DD-PBE0 on HSE06 geometries run on HZO (Pc, #7), Cr on the Hf site (Cr_Hf), polar orthorhombic phase, Hf and Zr in alternate (001) planes, charge +1, spin 1/2, about C1 symmetry, nucleus: Zr with 7 O at 2.03 to 2.30 Å, 3.33 Å from the atom with the most spin (remark: hardly checked against measurements for such a metal; may be spin-contaminated; the isotropic part lacks core polarization) finished: axial hyperfine parameter b of ⁹¹Zr (defined by A∥ = a + 2b) = -1.36 MHz
DD-PBE0 on HSE06 geometries run on monoclinic zirconium dioxide (P21/c, #14), Cl on the O site paired with Ta on the Zr site (Cl_O–Ta_Zr), charge +1, spin 1/2, on the O site with 3 Zr at a mean 2.09 Å, about C1 symmetry, nucleus: Zr with 7 O at 2.04 to 2.25 Å, 3.34 Å from the atom with the most spin (remark: hardly checked against measurements for such a metal; the isotropic part lacks core polarization) finished: axial hyperfine parameter b of ⁹¹Zr (defined by A∥ = a + 2b) = 0.53 MHz
DD-PBE0 on HSE06 geometries run on monoclinic hafnia (P21/c, #14), Ti on the Hf site paired with Zr on the Hf site (Ti_Hf–Zr_Hf), charge -1, spin 1/2, about C1 symmetry, nucleus: Zr with 7 O at 2.03 to 2.29 Å, part of the defect, 3.85 Å from the atom with the most spin (remark: hardly checked against measurements for such a metal; the isotropic part lacks core polarization) finished: axial hyperfine parameter b of ⁹¹Zr (defined by A∥ = a + 2b) = -0.25 MHz